Calculated properties

- monoclinic Sr6Ag3AlSn2 in C2, no. 5: DFT (PBEsol) atomic volume 31.8 Å3/atom
- TiRh2 in Cmmm: r²SCAN+SOC atomic volume 14.2 Å3/atom
- cubic KNa2P in Fm-3m, no. 225: PBEsol+D3(BJ) atomic volume 21.4 Å3/atom
- W2SO5 in P4mm, +1.5% biaxial strain in the (110) plane: MACE-MPA-0 (machine-learned potential) (remark: doubtful: it relaxed to a cell whose proportions differ from the given one's by over 8%) atomic volume 23.4 Å3/atom
- Li2BaSbP in I4mm: MS-PBEl atomic volume 23.8 Å3/atom
- NiSi2P3 in Imm2: DFT (PBEsol) atomic volume 17.0 Å3/atom
- orthorhombic TiNiGe in Pnma, no. 62: MACE-MPA-0 (machine-learned potential) atomic volume 14.1 Å3/atom
- tetragonal CaIr2SiGe in I4mm, no. 107, +1% biaxial strain in the (100) plane: PET-OMat-S (machine-learned potential) atomic volume 17.9 Å3/atom